Calculated properties

Within r2SCAN+rVV10, a 3-atom niobium cluster supported on the bare (10-10) surface of wurtzite ZnO (energetically preferred flat adsorption geometry) (remark: the flat form isn't level) is found to have a shortest Nb-Nb bond length in the cluster of 2.37 Å, a d_min(O_surf) of 1.94 Å, a sum of the Bader charges of the cluster atoms of 2.20 e, a Hirshfeld-partitioned net spin moment on the supported cluster of 2.3 Bohr magnetons and a cluster adhesion energy referenced to the unrelaxed gas-phase cluster in its supported shape (positive means bound) of 9.42 eV.
the reaction in water with HF and SiF3(OHf(OH)3) as reactants and SiF4 and Hf(OH)4 as products (1 M undissociated species in pure water, implicit solvent only) was studied in LC-ωPBE-D3(BJ)/SMD//B3LYP-D4 (remark: checked against only a few measurements; the continuum hydrates HF too weakly), where its ΔrG(25 °C) equals 21.0 kJ mol⁻¹.
Within harmonic transition-state theory on r2SCAN+rVV10//rev-vdW-DF2, the dissociation of adsorbed CCCH2O into adsorbed CCCHO and H on Ir(100) (remark: the same calculation in rev-vdW-DF2 missed its lab check on barriers) is found to have a 200 °C forward rate constant, log10(k/s⁻¹) of 4.3, a 300 °C forward rate constant, log10(k/s⁻¹) of 5.8, a 400 °C forward rate constant, log10(k/s⁻¹) of 6.9 and a log10 of the reverse rate constant in s⁻¹ at 300 °C, per site at unit coverages of 0.5.
Within r2SCAN+rVV10, antimony telluride [R-3m] (tetradymite structure, sheared along [1-100] on (0001), remaining stresses zero) (remark: not checked against measurements) is found to have an engineering shear strain at peak shear stress of 5.2 %.
The reaction Ca-O + NH3 → Ca-NH2 + H-O of one molecule with one Ca-O bond in amorphous CaMgSi2O6 (at one 2.38 Å bond picked for a low transition state, with the attacked Ca bonded to 5 O, and the leaving O to 1 Si and 3 Ca at angles of 112°, 118° and 136° to the bond) was studied in transition-state theory on r2SCAN+rVV10 (remark: not checked against measurements; a learned potential made the glass; other bonds change too; the search is unsure in glasses with a metal; no tunnelling or back reaction), where its log10 of the rate constant in s⁻¹ from the pre-reaction complex at 400 °C equals 7.5, its decadic logarithm of the rate in s⁻¹, normalised per bond, with the dissolved molecules in equilibrium with 1 bar of gas at 400 °C equals -1.5, its log10 of the rate constant in s⁻¹ from the pre-reaction complex at 900 °C equals 10.1 and its decadic logarithm of the rate in s⁻¹, normalised per bond, with the dissolved molecules in equilibrium with 1 bar of gas at 900 °C equals 1.4.
an O vacancy near the interface of Al2SiO5 on GaN(0001) (5.0 Å into the amorphous Al2SiO5 from interface 1, the Ga face, (0001), of GaN against Al2SiO5, at a site bonded to 2 Al + 1 Si) was studied in HISS (remark: one site in one model; not converged with the cell's size; a lower structure may be missing; the same calculation in HSE06 missed its lab check), where its Et − Ev (+2/0), GaN equals 3.18 eV.
Within RPBE//rev-vdW-DF2, Al(CH3)2 adsorbed on Al-terminated RuAl(100) precovered with 3.1 (Cp) per nm² (1.61 nm² cell) (remark: the same calculation in rev-vdW-DF2 missed its lab check on clean surfaces; an adsorbed state may be short-lived; the clean surface's cell may differ in width; it binds differently on the clean surface) is found to have a ΔE_ads relative to the clean surface (positive = weaker adsorption) of 0.28 eV.
An O atom (neighbours In at 2.11 Å (which has 6 O), In at 2.14 Å (5 O), In at 2.15 Å (6 O), In at 2.25 Å (6 O)) in a-In2O3 (defect-free, melt-quenched sample 6, broadened by 1 eV, energy scale aligned to the experimental peak of ZnO) was studied in r2SCAN with half a core hole (remark: such values missed their lab check; a learned potential made the glass), where its O K-edge absorption onset at a cross section of 0.25 Mb equals 531.93 eV, its O K-edge XAS intensity-weighted average energy (IWAE, 528–548 eV) equals 538.40 eV, its 1st peak energy in O K-XANES (of 2 peaks) equals 534.3 eV and its hν at the 2nd of 2 O K-edge absorption maxima equals 538.8 eV.
the reaction Ru(dmpd)2(g) + 11 O2(g) → Ru(s) + 8 CO2(g) + 6 CO(g) + 11 H2(g) (dmpd: 2,4-dimethylpentadienyl) was studied in RPBE//rev-vdW-DF2 (remark: this method missed its lab check, putting depositions too far uphill), where its electronic energy change of the reaction, ΔE equals -35.71 eV, its Gibbs free energy change at 200 °C for gaseous reactants and products each at 1 bar equals -45.95 eV, its Gibbs free energy change at 300 °C for gaseous reactants and products each at 1 bar equals -47.66 eV and its Gibbs free energy change at 400 °C for gaseous reactants and products each at 1 bar equals -49.38 eV.
interstitial C near the interface between nitrided SiO2 and the polar faces of 4H-SiC (1.2 Å into the amorphous SiO2 from interface 1, the Si face, (0001), of 4H-SiC against nitrided SiO2, bonded to 1 C + 1 H at charge +2, bonded to 1 C + 1 H + 2 Si at charge -2) was studied in hybrid DFT (HSE06) (remark: one site in one model; the defect moves or rebonds away from this site; this method missed its lab check), where its thermodynamic transition level ε(+1/0) relative to the 4H-SiC valence band maximum equals 0.88 eV, its +1/0 ionization level below the CBM of 4H-SiC equals 2.26 eV, its +1/0 CTL referenced to the VBM of amorphous SiO2 equals 3.43 eV, its (+1/0) charge transition level below the CBM of amorphous SiO2 equals 4.04 eV, its thermodynamic transition level ε(0/-2) relative to the 4H-SiC valence band maximum equals 3.12 eV and its 0/-2 ionization level below the CBM of 4H-SiC equals 0.01 eV.
Within r2SCAN ΔSCF on r2SCAN+rVV10 geometries, a C atom (bonded to 3 H, and to 3 Mo of the surface) of intact adsorbed CH3 on bare Mo(110) surface (θ = 0.89 nm⁻²) is found to have a C 1s core-level binding energy (CLBE, Fermi-level reference, aligned to one measured peak) of 284.18 eV.
Within HSE06-D3(BJ)//r2SCAN+rVV10, the reaction Cl* → Cl(g) (desorption of a radical) at a surface Al atom on otherwise clean (110)-oriented AlSb surface (an adjacent Sb free of adsorbates, cell area 1.61 nm²) (remark: not checked against measurements) is found to have a desorption energy (E_des) of 3.40 eV.
Within BEEF-vdW on rev-vdW-DF2 geometries, an ordered monolayer of the phosphonic acid C11H26NO3P (R-PO(OH)2 → RPO3H* + ½ H2, R = 11-aminoundecyl) on clean nickel (111) surface (3.85 × 10¹⁴ molecules/cm², 1 per cell) (remark: not checked against measurements) is found to have a ΔE_rxn per molecule (vs uncoated surface + gas, negative if favourable) of -1.65 eV and a bare-substrate work function of 5.28 eV.
interstitial O near the interface of SiO2 on the polar faces of GaN (0.2 Å into the GaN from interface 1, the Ga face, (0001), of GaN against SiO2, bonded to 4 Ga at charge +2, bonded to 3 Ga at charge -2) was studied in DFT (r2SCAN) (remark: one site in one model; not converged with the cell's size; its depth differs with its charge; the same calculation in HSE06 missed its lab check), where its Et − Ev (0/-1), GaN equals 1.40 eV and its Et − Ev (-1/-2), GaN equals 2.10 eV.
gaseous SiMeEt (name: ethyl(methyl)silicon) was studied in binary-encounter-Bethe (BEB) theory on G0W0 levels//ωB97X-D3(BJ) (remark: not checked against measurements), where its ionization rate constant Kiz for Maxwellian electrons at Te = 2 eV equals 6.6e-16 m³/s, its ionization rate constant Kiz for Maxwellian electrons at Te = 3 eV equals 4.2e-15 m³/s, its ionization rate constant Kiz for Maxwellian electrons at Te = 5 eV equals 2.3e-14 m³/s and its ionization rate constant Kiz for Maxwellian electrons at Te = 10 eV equals 1.1e-13 m³/s.
The reaction WF5* → WF4* + F* (further dissociation; following WF6 → WF5* + F*; the grafted W is bonded to four Al of the surface) on pristine Al(111) surface (surface supercell of 1.10 nm²) was studied in transition-state theory on r2SCAN+rVV10 (remark: not checked against measurements; the starting surface has a lower form), where its log10[k(100 °C)/s⁻¹], starting from the first state of the path equals 11.9.
the third transition state in the aqueous cleavage of the Si-N bond of Si(NH2)(OH)2-NH2 (a cluster model of silicon nitride) by two HF (3 further explicit waters, etchant at 1 mol/L, its parts already together, associative path; at this point: Si-F forms) was studied in B3LYP-D4/C-PCM, where its Si–N(leaving group) distance equals 1.929 Å, its magnitude of the imaginary wavenumber equals 152 1/cm, its Si-F distance (forming bond) equals 2.466 Å and its ∠(forming bond, bond to LG) equals 93 deg.
The reaction N-SiH(NMe2)2* + NH2 → N-SiH(NMe2)(NMeCH2)* + NH3 (hydrogen abstraction by a radical; following N-H* + SiH(NMe2)3 → N-SiH(NMe2)2* + HNMe2; the grafted Si is bonded to one NH of the surface) on β-Si3N4(0001) with 6.0 NH2 and 6.0 NH per nm² (1.50 nm² cell) was studied in RPBE//r2SCAN+rVV10 (remark: not checked against measurements; a lower path may exist), where its Ea (from the adsorbed state) equals -0.01 eV, its relative energy of the TS (separated reactants = 0) equals -0.08 eV, its transition-state energy relative to the adsorbed products equals 0.73 eV and its overall kinetic barrier (largest E_later − E_earlier over all pairs of states, counting desorption) equals 0.01 eV.
The band of the symmetric Si-C stretch of CH3 bonded to Si (mixed with the symmetric Si-O stretch of O bonded to two Si; one mode per cell) at the reacting site after the step O-H* + SiMe3(NMe2) → O-SiMe3* + HNMe2 on Si(111), with one OH on each top Si atom (1.2 nm² cell) was studied in DFT-PBEsol (remark: not checked against measurements; an idealized termination; the product may have lower forms), where its IR intensity per cell with the field normal to the surface equals 1.1 km/mol.
Within HSE06-D3(BJ)//r2SCAN+rVV10, the etch step *GaCl2 + Cl2(g) → *GaCl2-Cl + Cl (on 1 As), where Cl is shared with Ga (Cl2 splitting its Cl-Cl bond; once the site has reacted with 2 Cl2) on adsorbate-free GaAs(110) (in-plane cell area of 1.35 nm²) (remark: not checked against measurements) is found to have a product energy relative to the separated reactants of -3.16 eV.
The band of the rock of CH3 bonded to N (one mode per cell) at the reacting site after the step O-H* + (O)2Hf(NEtMe)2* → (O)3Hf(NEtMe)* + HNEtMe (earlier: Hf(NEtMe)4 binds at O-H and loses NEtMe as HNEtMe, then the grafted group loses NEtMe as HNEtMe to another O-H) on amorphous SiO2 slab bearing 4.1 OH per square nanometer of surface (simulation cell of 1.5 nm²) was studied in DFT-PBEsol (remark: such values missed their lab check in r2SCAN+rVV10; one small patch, and a learned potential made the glass; the product may have lower forms), where its harmonic vibrational wavenumber ν̃ equals 1082 1/cm.
Within DD-r2SCAN + one-dimensional multiphonon theory with HSE06 coupling, a Vac_{Si}-Ga_{Si} pair in 4H-silicon carbide [P63mc] (hk configuration on Si sites, total magnetic moment 3 μ_B for q = -2 and 2 μ_B for q = -3) (remark: the spin is unsure; the pair isn't bound at some charges; from an extrapolated curve; such values missed their lab check badly, and real capture can be far faster) is found to have an electron capture cross-section σn at 300 K via direct multiphonon emission, defect charge q = -2 before capture of 2.1e-21 cm².
O on Se's site next to interstitial H in 2H-WSe2 [P63/mmc] (2H polytype, at the measured lattice, charge +1, C3v symmetry, local vibrational mode: the highest of 4, mainly a stretch of O-H) was studied in hybrid DFT (HSE06), where its ω_harm equals 3705 1/cm.
a Si3≡Si• dangling bond near the Al2O3/Si(001) interface (0.5 Å into the Si from interface 2, the lower (001) face of Si against Al2O3, total charge +1, reaction: Si-H → bare Si + H in a nearby bond) was studied in DFT (r2SCAN) (remark: one path at one site in one model; only H's modes are counted; the same calculation in HSE06 missed its lab check), where its zero-point energy of the transition state minus that of the reactant state, with hydrogen equals -0.063 eV, its ZPE correction to Ea,fwd with D in place of H equals -0.045 eV, its zero-point contribution to the barrier of the back reaction with hydrogen equals -0.064 eV, its zero-point contribution to the barrier of the back reaction with deuterium equals -0.045 eV, its zero-point energy contribution to ΔE of reaction, with hydrogen equals 0.001 eV and its reaction-energy shift from zero-point motion for ²H equals 0.001 eV.